Computed values

ωB97X-D3(BJ) predicts that the gas-phase insertion GeCl4 + SiHCl → GeCl3SiHCl2 has a first reactant's reacting Ge–Cl bond length of 2.11 angstrom, a Mayer bond index for the Ge-Cl bond that reacts in the first reactant of 1.12 and a q$_{Hirshfeld}$(Ge) in the first reactant of 0.42 e.
ωB97X-D3(BJ) predicts that the transition state for gas-phase ligand exchange between PtCl2(CO)2 and GeH4 to give PtHCl(CO)2 and GeH3Cl (elementary reaction 1 of 2 in the spin-singlet route) has a r(Ge–Cl) for the bond made in the reaction of 3.33 angstrom and a MBO(Ge–Cl) for the bond formed during the reaction of 0.00.